{"compound": "Nb3N4", "space_group": "Pm-3m", "method": "r²SCAN", "mean atomic volume [A^3/atom]": 11}
{"compound": "PrWN3", "space_group": "Pna2_1", "method": "r2SCANh", "heat of formation [eV atom⁻¹]": -1.1}